{"formula": "Hf₃Nb₃Sn₂", "sg": "R3̄", "case": "m/n superlattice, m = 2, n = 2", "xc": "DFT-r2SCAN", "average DOS within approximately ±0.4 eV of the Fermi level [states/eV per atom]": 0.945}
{"formula": "In₃Ga₃As₂Sb₄", "sg": "C222", "case": "m/n superlattice, m = 1, n = 1", "xc": "r²SCAN+SOC", "remark": "doubtful: it includes the strain energy of another functional's geometry", "E_f [eV/atom]": 0.03}
{"formula": "W₃Sn", "sg": "Pm3̄n", "xc": "DFT-PBEsol", "average DOS within approximately ±0.4 eV of the Fermi level [states/eV per atom]": 0.509}
{"formula": "MnFeCo₂Si₂", "sg": "Pmc2₁", "case": "m/n superlattice, m = 1, n = 1", "xc": "DFT-HSE06", "remark": "doubtful", "E_f [eV/atom]": -0.29}
{"formula": "BaBiN₃", "sg": "Pm3̄m", "xc": "DFT-HSE06", "E_f [eV/atom]": 1.20}
{"formula": "Sc2InAlN4", "sg": "Pm", "xc": "DFT-PBEsol", "bulk modulus B [GPa]": 143}
{"formula": "U₂CuAuSn₂", "sg": "P6̄m2", "case": "m/n superlattice, m = 1, n = 1", "xc": "DFT-HSE06", "magnetic moment [μB/atom]": 0.98}
{"formula": "PdNi₃Ge₂", "sg": "P4mm", "xc": "DFT-r2SCAN", "E_f [eV/atom]": -0.33}
{"formula": "sudovikovite (PtSe₂)", "xc": "DFT (LDA)", "remark": "doubtful: it relaxed to a cell whose proportions differ from the given one's by over 8%", "average DOS within approximately ±0.4 eV of the Fermi level [states/eV per atom]": 0.293}
{"formula": "DyH₃", "sg": "P6₃/mmc", "xc": "LDA+U+SOC", "magnetic moment [μB/atom]": 1.22}
{"formula": "A-type Gd₂O₃", "xc": "SevenNet-l3i5 (machine-learned potential)", "E_f [eV/atom]": -3.44, "measured": "Gd2O3 (Ia-3): formation enthalpy = -1818 kJ/mol"}
{"formula": "HfMn₂Co₂Zn", "sg": "Imm2", "case": "m/n superlattice, m = 1, n = 1", "xc": "DFT-PBEsol", "remark": "not the ground state", "average distance between Co and its 6 nearest neighbours [Å]": 2.396}
{"formula": "Co4Pt2Cu3Ni3", "sg": "Pmm2", "case": "1 + 1 superlattice", "xc": "TM", "remark": "doubtful: it includes the strain energy of another functional's geometry", "E_f [eV/atom]": 0.05}
{"formula": "MgAl₂S₄", "sg": "I4̄", "xc": "HSE06+BSE", "index of refraction at 589 nm (excitons included)": 2.319}
{"formula": "TiVB₂", "sg": "P2₁/m", "case": "m/n superlattice, m = 4, n = 4", "xc": "DFT-r2SCAN", "density [g/cm³]": 5.101, "avg. NN distance rNN [Å]": 2.034, "lattice parameter along the a axis [Å]": 5.875, "unit-cell parameter b [Å]": 3.002, "cell parameter along the c axis [Å]": 8.891, "angle β between the conventional lattice vectors a and c [deg]": 90.09}
{"formula": "BaMgSbH", "sg": "P4/nmm", "xc": "GLLB-SC", "hole eff. mass (directional harmonic avg.) [m0]": 0.529}
{"formula": "HfTiGe4", "sg": "Amm2", "xc": "DFT-PBEsol", "volume per atom [Å^3/atom]": 16.6}
{"formula": "AgHfZrPd", "sg": "P4mm", "xc": "PET-MAD-S 1.6 (machine-learned potential)", "E_f [eV/atom]": -0.38}
{"formula": "Ti₃Mn₃O", "sg": "P3̄1m", "case": "m/n superlattice, m = 2, n = 2", "xc": "DFT-PBEsol", "magnetic moment [μB/atom]": 1.18}
{"formula": "Hf₂Ru₂SiGe", "sg": "P6̄m2", "case": "m/n superlattice, m = 2, n = 2", "xc": "optB88-vdW", "E_f [eV/atom]": -0.55}
{"formula": "PbZr₃", "sg": "I4/mmm", "xc": "BLYP", "calculated E_gap [eV]": 0.00, "measured": "PbZr3 (A15, Pm-3n): band gap = 0 eV (a metal, no gap)"}
{"formula": "K₂FeRuO₆", "sg": "Fm3̄m", "case": "m/n superlattice, m = 1, n = 1", "xc": "BLYP+SOC", "calculated E_gap [eV]": 0.00}
{"formula": "Na₂SrSeS", "sg": "P3m1", "case": "m/n superlattice, m = 1, n = 1", "xc": "DFT-HSE06", "calculated E_gap [eV]": 3.55}
{"formula": "ScAgCuGa", "sg": "F4̄3m", "xc": "WC", "calculated E_gap [eV]": 0.00}